Computed values

compound  system  theory  remark  result
bare TiN(100) surface  reaction [C5H7O2]* + Mo(cht)(CO)3 → [C5H7O2]Mo(cht)(CO)2* + CO (Mo(cht)(CO)3 = tricarbonyl(cycloheptatriene)molybdenum) at a full inhibitor layer of acetylacetone (enol) (bound by Hacac → C5H7O2* + ½ H2; 3.4 per nm²), less one molecule per cell,, supercell area of 1.78 nm²  optB88-vdW//r2SCAN+rVV10  not checked against measurements; a spectator ligand has slipped on or left its metal  transition-state energy (relative to the separated reactants) 1.01 eV; activation barrier (from the adsorbed state) 1.69 eV; reaction energy (from the separated reactants to the adsorbed products) 0.41 eV; reaction energy (from the separated reactants to the separated products) 1.22 eV
amorphous HfO2 with 6.7 OH per nm²  reaction [C3H3N2]H* + HfCl4 → [C3H3N2]HfCl3* + HCl at a full inhibitor layer of imidazole (bound by imidazole + OH* → C3H3N2* + H2O; 3.3 per nm²), 1.19 nm² cell, gas at 10 Pa  transition-state theory on r2SCAN+rVV10  not checked against measurements; an unconfirmed saddle; one patch of a glass that a learned potential made; with estimated vibrations  log10 of the net rate per site in s⁻¹, ignoring competing reactions (150 °C) -11.7; log10 of the net rate per site in s⁻¹, ignoring competing reactions (250 °C) -7.0; log10 of the net rate per site in s⁻¹, ignoring competing reactions (350 °C) -3.8
amorphous SiO2 with 4.1 OH/nm²  bis(hexafluoroacetylacetonato)copper adsorbed, 2.90 nm² supercell, gas pressure 10 Pa  transition-state theory on ωB97M-V//r2SCAN+rVV10  not checked against measurements; one patch of a glass that a learned potential made; the slab has a lower form  log10 of the equilibrium fractional coverage by the intact molecule, ignoring reactions (250 °C) -1.8
clean W(110)  (cyclopentadienyl)tris(dimethylamido)hafnium adsorbed on a full inhibitor layer of butyltrihydroxysilane (bound by Si(nBu)(OH)3 → SiC4H11O3* + ½ H2; 5.4 per nm²), 1.48 nm² supercell, gas pressure 10 Pa  transition-state theory on rev-vdW-DF2//r2SCAN+rVV10  not checked against measurements; with estimated vibrations  log10 of the equilibrium fractional coverage by the intact molecule, ignoring reactions (250 °C) -11.6
clean Cu(111)  (1-ethyl-1,4-cyclohexadiene)(ethylbenzene)ruthenium adsorbed on a full inhibitor layer of acetic acid (bound by AcOH → C2H3O2* + ½ H2; 6.7 per nm²), less one molecule per cell,, supercell area of 1.48 nm²  r2SCAN+rVV10  -  shortest distance from the molecule's H to an inhibitor's C 2.58 Å; height of the precursor's Ru above the undisturbed layer's top heavy atom 2.8 Å; net Bader charge of the adsorbed molecule 0.02 e
clean Ru(0001)  reaction RuO4 → RuO3* + O* at a full inhibitor layer of butanoic acid (bound by nPrCOOH → C4H7O2* + ½ H2; 6.3 per nm²), less one molecule per cell,, 1.57 nm² supercell, gas pressure 10 Pa  transition-state theory on rev-vdW-DF2//r2SCAN+rVV10  not checked against measurements; from a constrained structure, not a true saddle; the adsorbed precursor is ionized, so this holds only at about one per cell; the inhibitors move aside, over an unknown barrier; the rate leaves out the wait in a deeper state, so may be far too fast; the top may be a constrained point on the way into the layer; with estimated vibrations  Arrhenius activation energy of the reaction from the adsorbed state (250 °C) 0.87 eV; log10 of the rate constant of the reaction from the adsorbed state in s⁻¹ (250 °C) 3.7